Calculated properties

## Ge in Fd-3m, No. 227, ordered alloy with indium at a site fraction x = 1/16 on the germanium sublattice, neutral Ge15In supercell, space group F-43m, (111)[11-2] shear, all other stress components relaxed
PBEsol results
remark: not checked against measurements; earlier instabilities weren't tested
ideal shear strength τ_max (first peak of true stress vs. strain): 4.13 GPa
engineering shear strain γ_m corresponding to the stress maximum: 24.5 %
change in ideal shear strength relative to the pure host: -12.8 %

## MgF2 in P4_2/mnm, No. 136, rutile-type, [001] shear of (110) planes, otherwise stress-free
r2SCAN results
remark: this method missed its lab check
ideal shear strength τ_max (first peak of true stress vs. strain): 11.0 GPa
normalized ideal shear strength τ_max/G: 0.187

## NbSi2 in P6_222, No. 180, C40 crystal, shear plane (11-20), shear direction [0001], cell otherwise free to relax
PBEsol results
remark: the same calculation in r2SCAN missed its lab check; in r2SCAN an instability sets in before the peak
ideal shear strength τ_max (first peak of true stress vs. strain): 22.4 GPa

## TiSi2 in P6_222, No. 180, C40 crystal, shear plane (0001), shear direction [-12-10], cell otherwise free to relax
PBEsol results
remark: the same calculation in r2SCAN missed its lab check; in r2SCAN an instability sets in before the peak
ideal shear strength τ_max (first peak of true stress vs. strain): 17.1 GPa

## Fe in Im-3m, No. 229, (110)[001] shear loading, all other σ_ij = 0
RPBE results
remark: the same calculation in PBEsol missed its lab check; functionals differ widely for this metal; in PBEsol an instability sets in before the peak
ideal shear strength τ_max (first peak of true stress vs. strain): 15.6 GPa

## In in I4/mmm, No. 139, body-centred tetragonal structure, in shear on (011) along [100], other stresses relaxed
PBEsol results
remark: the same calculation in r2SCAN missed its lab check; in r2SCAN the structure is unstable, or nearly so, even before it's strained; so low a stress is rough, and there may be a later peak; the functionals may not fail in the same way; earlier instabilities weren't tested; the crystal gives way abruptly
ideal shear strength τ_max (first peak of true stress vs. strain): 0.14 GPa

## MgAl2O4 in Fd-3m, No. 227, spinel-type structure, shear on the (111) plane in the [1-10] direction, remaining stresses relaxed to zero
HSE06 on r2SCAN geometries results
remark: the same calculation in r2SCAN missed its lab check; in r2SCAN an instability sets in before the peak
ideal shear strength (estimated at the r2SCAN peak strain): 18.3 GPa